Calculated properties

| crystal | system | functional | remark | result |
|---|---|---|---|---|
| Σ37 (610)[001] symmetric tilt grain boundary in diamond-cubic Si | - | PBEsol | from thin grains and few k-points, so it can be tenths of an eV off | calculated band gap 0.89 eV |
| amorphous phase of InGaZnO₄ (270 K/ps quench) | In atom (bonded to 6 O at 2.09 to 2.45 Å), undefected host, quenched structure no. 1 | HSE06 on r2SCAN geometries | such values missed their lab check, which had only other elements; a learned potential made the glass | quadrupole coupling C_Q of ¹¹⁵In 198 MHz |
| SiH₂ adsorbed on the clean C54 TiSi₂(001) surface | associative (non-dissociative) adsorption at 0.64 nm⁻² | RPBE | the thin slab distorts; the surface is metastable, as it has a lower form | shortest bond from adsorbate Si to surface Ti 2.67 Å |
| organosilica glass (SiCOH) with Si:CH3 = 3:2 (model composition Si₂₇C₁₈O₄₅H₅₄) | reaction Si-O + CH3OH → Si-OCH3 + H-O of one molecule with one Si-O bond, bond with min. E_TS among those tested | rev-vdW-DF2 on r2SCAN+rVV10 geometries | barely checked against measurements; the glass is a bond-switching model; probably about 0.2 eV too low, to judge by coupled cluster on molecules | activation barrier (from the molecule's lowest state beside the bond) 1.18 eV |
| low quartz (silica) | Re substituting for Si, charge -1, spin 2, about C2 symmetry, nucleus: Re with 4 O at 1.95 to 1.98 Å, part of the defect and with the most spin | PBEsol on HSE06 geometries | the ground state is unsure | net spin on the atom (in its Voronoi cell) 3.015 electrons |
| Mn–Ni pair (neutral atoms, isolated) | lowest electronic state found, relative to the separated-atom limit | scalar-relativistic MP2 | not checked against measurements | interaction energy (0.7 Å apart) 320.7 eV; interaction energy (0.8 Å apart) 185.8 eV; interaction energy (0.9 Å apart) 108.9 eV; interaction energy (1 Å apart) 62.86 eV; interaction energy (1.5 Å apart) 4.154 eV; interaction energy (2 Å apart) -0.529 eV |
| HfO₂:(Sc,F) in the polar Pca2₁ phase, 6.25% cation-site Sc and 3.12% anion-site F | zero stress, single Hf₃₀Sc₂O₆₂F₂ SQS, homogeneous polarization switching via Pbcm, O ions crossing the cation planes | r2SCAN+rVV10 | - | mean travel of the anions relative to the cations 0.696 Å; effective charge of an anion over its travel -1.97 e |
| AlN(101̄0) with one NH₂ on each surface Al atom and one H on each surface N atom | Hf atom (in C6H18HfN3; bonded to 3 N, and to 2 N of the surface) of the adsorbed product of the step N-H* + Hf(NMe2)4 → N-Hf(NMe2)3* + HNMe2, areal coverage of 1.08 per square nanometer | r2SCAN ΔSCF on r2SCAN+rVV10 geometries | its lab check passed, but had no case like this; its calibration, in a metal, may not carry over; the product may have lower forms; less sure for a transition metal in a compound | core-level Hf 4f7/2 binding energy (from the vacuum level of the adsorbate-free surface, calibrated to one measured line) 19.05 eV |
| SiClCH₂CHCH₂(ads) → SiCH₂CHCH₂(ads) + Cl(ads) on Si-terminated RhSi(011) (MnP type, axes b < a < c) | - | RPBE//rev-vdW-DF2 | not checked against measurements | reaction energy (each species adsorbed separately) -0.53 eV |
| the gas-phase dissociation InHMeCl → InMeCl + H | - | CCSD(T)//ωB97X-D3(BJ) | not checked against measurements | bond dissociation energy at 0 K 2.91 eV |
| C₂H₂ adsorbed on the Al/Ni-terminated NiAl(110) surface | - | rev-vdW-DF2 | this method missed its lab check on binding energies | harmonic free energy of adsorption at 10 Pa (200 °C) -0.89 eV; harmonic free energy of adsorption at 10 Pa (300 °C) -0.63 eV; harmonic free energy of adsorption at 10 Pa (400 °C) -0.37 eV |
| In-Ga-Zn oxide (amorphous, 3:1:1 metal atomic ratio) | Ga atom (bonded to 5 O; to 4 O without the defect; 3.87 Å from the defect) at interstitial H (charge -1; as a hydroxyl; nearest metals In at 2.5 Å, In at 2.6 Å, In at 2.7 Å, Zn at 2.8 Å and In at 2.8 Å) | r2SCAN | such values missed their lab check; a learned potential made the glass; metals trap two of the electrons, and in HSE06 such forms are almost never as stable as charge +1; includes a lasting rearrangement of the glass | quadrupole coupling C_Q of ⁷¹Ga -14.3 MHz; field-gradient asymmetry η 0.38 |